Q: What does r²SCAN+rVV10 give for the reaction [C4H9S]* + InMe3 → Me* + [C4H9S]InMe2* (InMe3 = trimethylindium) at a full inhibitor layer of butanethiol (bound by BuSH → C4H9S* + ½ H2; 5.9 per nm²), less one molecule per cell, on clean (110) facet of Mo (lateral cell area: 1.54 nm²) (remark: not checked against measurements; from a constrained structure, not a true saddle; the top may be a constrained point on the way into the layer)?
A: The transition-state level, with the zero of energy at the separated reactants is 0.44 eV.

Q: What does HSE06-D3(BJ)//r²SCAN+rVV10 give for the reaction MoCl5 → MoCl4* + Cl* at a full inhibitor layer of bis(dimethylamino)dimethylsilane (bound by SiMe2(NMe2)2 + H* → SiC4H12N* + C2H7N; 2.0 per nm²), less one molecule per cell, on amorphous MoO3 with 4.1 OH per nm² (a model of molybdenum's native oxide) (1.46 nm² cell) (remark: not checked against measurements; its electronic state is in doubt; one patch of a glass that a learned potential made; the reference layer relaxed to a lower form; the top may be a constrained point on the way into the layer)?
A: The transition-state level, with the zero of energy at the separated reactants is -0.43 eV, the E_TS − E_IS, with the adsorbed state as initial state (IS) is 1.00 eV and the shift of the transition-state energy by the inhibitor, inhibited less uninhibited surface, each at its best site is -0.01 eV.